Calculations on Hf2CdSrO6 in R3, rhombohedral with r2SCAN+rVV10 yield a formation energy of -3.24 eV/atom.
With r²SCAN, we obtain for CrFe2NaS4 in P3m1, trigonal a formation energy of -0.86 eV/atom.